SCAN predicts that WReSSe3 (Pmn2_1) (remark: doubtful: it includes the strain energy of another functional's geometry) has a formation energy from the elements of -0.37 eV/atom. MACE-MPA-0 (machine-learned potential) predicts that V6Mo3ZnSn2 (Immm) has a formation energy from the elements of 0.05 eV/atom. PBEsol predicts that dibismuth tritelluride (Bi2Te3) (I4_1md) has a formation energy from the elements of 0.04 eV/atom. When Bi2Te3 (R-3m) is measured, the formation enthalpy is -78.2 kJ/mol. PBEsol predicts that PbGe5 (Imm2) has a formation energy from the elements of 0.12 eV/atom.